DFT results

At the transition-state theory on optB88-vdW//r2SCAN+rVV10 level, the reaction [CO2]H* + RuO4 → [CO2]ORuO2(OH)* at a full inhibitor layer of HCOOH (bound by HCOOH + NH2* → CHO2* + NH3; 4.3 per nm²), less one molecule per cell, on a-Si3N4 slab terminated by NH2 (4.3 nm⁻²) and NH (4.3 nm⁻²) (1.16 nm² cell, gas at 10 Pa) (remark: not checked against measurements; its edge-sharing tetrahedra may be unusually reactive; one patch of a glass that a learned potential made; the slab has a lower form; with estimated vibrations) shows a log10(net TOF / s⁻¹) at 150 °C, without competing reactions of 0.1, a log10(net TOF / s⁻¹) at 250 °C, without competing reactions of 0.2 and a log10(net TOF / s⁻¹) at 350 °C, without competing reactions of 0.1.
According to transition-state theory on ωB97M-V//r2SCAN+rVV10, the reaction O-H* + SiCl4 → O-SiCl3* + HCl on amorphous SiO2 with 4.1 OH/nm² (1.45 nm² cell, gas at 10 Pa) (remark: r2SCAN+rVV10 missed its lab check on sticking probabilities; one patch of a glass that a learned potential made; the adsorbed and transition states count from slightly different forms of the surface; the slab has a lower form) has a log10(net TOF / s⁻¹) at 150 °C, without competing reactions of -7.5, a log10(net TOF / s⁻¹) at 250 °C, without competing reactions of -6.2, a log10(net TOF / s⁻¹) at 350 °C, without competing reactions of -5.3 and a log10(net TOF / s⁻¹) at 450 °C, without competing reactions of -4.6.
According to transition-state theory on HSE06-D3(BJ)//r2SCAN+rVV10, the reaction Ru(tmm)(CO)3 → Ru(tmm)(CO)2* + CO (Ru(tmm)(CO)3 = tricarbonyl(trimethylenemethane)ruthenium) at a full inhibitor layer of butylphosphonic acid (bound by BuPO3H2 + OH* → PC4H10O3* + H2O; 5.4 per nm²), less one molecule per cell, on amorphous Al2O3 with 7.2 OH/nm² (1.11 nm² cell, gas at 10 Pa) (remark: not checked against measurements; a structure isn't fully relaxed; from a constrained structure, not a true saddle; one patch of a glass that a learned potential made; other bonds change too; the final products' energy is unknown; the reference layer relaxed to a lower form; the slab has a lower form; with estimated vibrations) has a log10(net TOF / s⁻¹) at 150 °C, without competing reactions of -72.0, a log10(net TOF / s⁻¹) at 250 °C, without competing reactions of -58.3 and a log10(net TOF / s⁻¹) at 350 °C, without competing reactions of -49.0.
According to transition-state theory on r2SCAN+rVV10, the reaction Ru(dmbd)(CO)3 → Ru(dmbd)(CO)2* + CO* (Ru(dmbd)(CO)3 = tricarbonyl(2,3-dimethylbutadiene)ruthenium) on clean ruthenium (0001) surface (1.01 nm² cell, gas at 10 Pa) (remark: this method missed its lab check on sticking probabilities; an upper limit; no saddle was found) has a log10(net TOF / s⁻¹) at 150 °C, without competing reactions of 4.2, a log10(net TOF / s⁻¹) at 250 °C, without competing reactions of 4.1, a log10(net TOF / s⁻¹) at 350 °C, without competing reactions of 4.1 and a log10(net TOF / s⁻¹) at 450 °C, without competing reactions of 4.1.
According to transition-state theory on optB88-vdW//r2SCAN+rVV10, the reaction [S]* + MoCp2H2 → H* + [S]MoH(C5H5)2* (MoCp2H2 = bis(cyclopentadienyl)dihydridomolybdenum) at a full inhibitor layer of butanethiol (bound by BuSH → C4H9* + S* + ½ H2; 2.7 per nm²) on clean tungsten (110) surface (1.48 nm² cell, gas at 10 Pa) (remark: not checked against measurements; a spectator ligand has slipped on or left its metal; with estimated vibrations) has a log10(net TOF / s⁻¹) at 150 °C, without competing reactions of -21.5, a log10(net TOF / s⁻¹) at 250 °C, without competing reactions of -17.5 and a log10(net TOF / s⁻¹) at 350 °C, without competing reactions of -14.8.